1. α-cristobalite SiO2(101) with 4.9 single silanols per nm², band of the Si-O stretch of O bonded to two Si (mixed with the O-Si stretch of SiH3 bonded to O; one mode per cell) at the reacting site after the step O-H* + SiH3(NiPr2) → O-SiH3* + HNiPr2, 1.6 nm² cell: rev-vdW-DF2 (remark: the product may have lower forms) mean length of the stretching bonds 1.623 Å
2. gaseous HfF2(NH3)⁺, doublet, cation of: amminedifluorohafnium: ωB97X-D3(BJ) Hirshfeld charge on the Hf atom 1.02 e, Hirshfeld charge on each F atom -0.22 e, Hirshfeld charge on the ammine ligand 0.43 e, Hirshfeld spin population on the Hf atom 0.95, Hirshfeld spin population on each F atom 0.01, Hirshfeld spin population on the ammine ligand 0.03
3. gas-phase dissociative ionization e⁻ + GeH2(thf) → GeH2 + THF⁺ + 2 e⁻, thf: tetrahydrofuran: CCSD(T)//ωB97X-D3(BJ) (remark: not checked against measurements) thermochemical threshold energy at 0 K 10.18 eV
4. amorphous InGaZnO4, O atom (bonded to 1 In and 2 Ga; 3.41 Å from the defect) at an O vacancy (charge +2; the missing O was bonded to 2 Ga and 1 Zn; nearest metals Ga at 2.3 Å, Zn at 2.6 Å, Ga at 3.0 Å, Ga at 3.4 Å and Zn at 3.4 Å): r2SCAN meta-GGA (remark: not checked against measurements; a learned potential made the glass; without the cell's charged background, about 0.2 eV higher per unit of positive charge; with the core hole its sign may differ) initial-state O 1s binding-energy shift (relative to its element's mean in the defect-free film) 0.05 eV, initial-state O 1s binding-energy shift (relative to the same atom without the defect) 0.13 eV